Simulation summary

crystal	symmetry	system	theory	remark	result
Ta2W3Mo2	C2/m	N_i^× center, 28-atom host supercell	HSE06 hybrid DFT	-	density of states within about 0.4 eV of the Fermi level 0.391 states/eV per atom
BaSrGa2Al2	P4mm	Li_Ga center (site 1 of 2), substitution level 1/8	MGGAC	-	density of states within about 0.4 eV of the Fermi level 0.317 states/eV per atom
permingeatite (Cu3SbSe4)	-	Si_Cu center (site 2 of 2), substitution level 1/24	r2SCAN meta-GGA	-	density of states within about 0.4 eV of the Fermi level 0.384 states/eV per atom
Sc2AsTe	P63/mmc	As_i^× center, 32-atom host supercell	HSE06 hybrid DFT	doubtful: the average over energy may be far from the value at the Fermi level itself, and can even change the other way	density of states within about 0.4 eV of the Fermi level 0.386 states/eV per atom
MnAu5Cu2	Pbam	Cu_Au^× center (site 3 of 3), 32-atom host supercell	r2SCAN meta-GGA	-	density of states within about 0.4 eV of the Fermi level 0.302 states/eV per atom; spin polarisation near the Fermi level -12.75 %; net spin moment of the cell 17.87 μB; largest spin moment on one atom 4.305 μB
Ca2Pd3Zn	R-3m	v_Zn^× center, 24-atom host supercell	optB88-vdW	-	density of states within about 0.4 eV of the Fermi level 0.376 states/eV per atom
Rh2Pd	P-3m1	Ag substituting for Pd, 1 in 9	r²SCAN+SOC	-	density of states within about 0.4 eV of the Fermi level 1.502 states/eV per atom
TiMo2Al8	Cm	-	MGGAC	-	density of states within about 0.4 eV of the Fermi level 0.373 states/eV per atom
Pt5S2Se3Te5	P3m1	P_Te center (site 4 of 5), substitution level 1/15	r²SCAN+D3(BJ)-ATM	-	density of states within about 0.4 eV of the Fermi level 0.275 states/eV per atom
TaWMo2N4	P-3m1	Mn substituting for Mo, 1 in 8	r2SCAN meta-GGA	-	density of states within about 0.4 eV of the Fermi level 0.350 states/eV per atom; spin polarisation near the Fermi level 9.61 %; net spin moment of the cell 3.579 μB; largest spin moment on one atom 3.610 μB
W3Mo3Al2	Pmm2	-	BEEF-vdW	-	density of states within about 0.4 eV of the Fermi level 0.425 states/eV per atom
SrCa2Zn2Ga2	R-3m	-	HSE06 hybrid DFT	doubtful	density of states within about 0.4 eV of the Fermi level 0.289 states/eV per atom
UAs	Pm-3m	Si substituting for As, 1 in 16	DFT (PBEsol)	-	density of states within about 0.4 eV of the Fermi level 2.218 states/eV per atom; spin polarisation near the Fermi level 75.64 %; net spin moment of the cell 41.83 μB; largest spin moment on one atom 2.156 μB
Ta8W	I4/mmm	N_i^× center, 27-atom host supercell	DFT (PBEsol)	-	density of states within about 0.4 eV of the Fermi level 1.005 states/eV per atom
Pd2NiZn	Fm-3m	Au_Pd center, substitution level 1/16	DFT (PBEsol)	-	density of states within about 0.4 eV of the Fermi level 1.254 states/eV per atom; spin polarisation near the Fermi level -37.11 %; net spin moment of the cell 3.542 μB; largest spin moment on one atom 0.408 μB
PtAu8Ag6	R-3	-	r²SCAN+SOC	-	density of states within about 0.4 eV of the Fermi level 0.271 states/eV per atom
L10 NiCu	P4/mmm	Ag_Ni center, substitution level 1/16	DFT (PBEsol)	-	density of states within about 0.4 eV of the Fermi level 1.449 states/eV per atom
Mg4Ga2N	I41/amd	-	rev-vdW-DF2	-	density of states within about 0.4 eV of the Fermi level 0.162 states/eV per atom
Na3AuIn2	Fd-3m	neutral In-on-Au antisite, 24-atom cell	r2SCAN meta-GGA	-	density of states within about 0.4 eV of the Fermi level 0.330 states/eV per atom
Ti2Rh	I4/mmm	Ta_Ti center, substitution level 1/18	HSEsol	-	density of states within about 0.4 eV of the Fermi level 0.328 states/eV per atom
GaMg3	Pm-3m	-	BEEF-vdW	-	density of states within about 0.4 eV of the Fermi level 0.435 states/eV per atom
Sr7Au3	P63mc	-	HSE06 hybrid DFT	-	density of states within about 0.4 eV of the Fermi level 0.669 states/eV per atom
Au5Cu4Al	P4/mmm	v_Cu^× center (next to 8 Au and 6 Cu), 40-atom host supercell	r2SCAN meta-GGA	-	density of states within about 0.4 eV of the Fermi level 0.277 states/eV per atom
La2Ni3AgSi4	P-4m2	v_Si^× center (site 2 of 3), 30-atom host supercell	DFT (PBEsol)	-	density of states within about 0.4 eV of the Fermi level 0.595 states/eV per atom